{"compound": "amorphous In-Ga-Zn oxide (In:Ga:Zn = 1:4:1)", "system": "Ga atom (neighbours O at 1.80, 1.84, 1.88 and 1.90 Å; nearest metal Ga at 2.87 Å; 1.88 Å from the defect) at an O vacancy (charge +2; the missing O was bonded to 2 Ga and 1 Zn; nearest metals Ga at 1.9 Å, Zn at 2.1 Å, Ga at 2.6 Å, Ga at 3.4 Å and Ga at 3.4 Å)", "method": "DFT (r2SCAN)", "remark": "such values missed their lab check; a learned potential made the glass; includes a lasting rearrangement of the glass", "quadrupole coupling C_Q of ⁷¹Ga [MHz]": 27.5, "field-gradient asymmetry η": 0.44}
{"compound": "a-In-Ga-O (cation ratio In:Ga = 1:5)", "system": "Ga atom (bonded to 4 O at 1.82 to 1.93 Å), defect-free, quenched sample 7", "method": "LAK on r2SCAN geometries", "remark": "such values missed their lab check; a learned potential made the glass; the sign means little, as η is near 1", "quadrupole coupling C_Q of ⁷¹Ga [MHz]": 22.0}
{"compound": "amorphous In-Ga oxide (In:Ga = 1:2)", "system": "Ga atom (neighbours O at 1.83, 1.87, 1.89 and 2.24 Å; H at 1.72 Å; nearest metal Ga at 2.85 Å; 1.72 Å from the defect) at an O vacancy holding one H (charge -1; as H on metal; the missing O was bonded to 1 In and 3 Ga; nearest metals Ga at 1.7 Å, Ga at 1.9 Å, Ga at 2.2 Å, In at 2.5 Å and Ga at 3.4 Å)", "method": "DFT (r2SCAN)", "remark": "such values missed their lab check; a learned potential made the glass; it may ionize in a larger cell; metals trap two of the electrons, and in HSE06 such forms are almost never as stable as charge +1", "quadrupole coupling C_Q of ⁷¹Ga [MHz]": -29.0, "field-gradient asymmetry η": 0.36}
{"compound": "amorphous Ga-Zn oxide (Ga:Zn = 5:1)", "system": "Ga atom (bonded to 4 O; 3.86 Å from the defect) at interstitial H (charge +1; as a hydroxyl; nearest metals Ga at 2.3 Å, Ga at 2.4 Å, Ga at 2.5 Å, Ga at 2.6 Å and Ga at 3.4 Å)", "method": "LAK on r2SCAN geometries", "remark": "such values missed their lab check; a learned potential made the glass; includes a lasting rearrangement of the glass", "quadrupole coupling C_Q of ⁷¹Ga [MHz]": 21.7}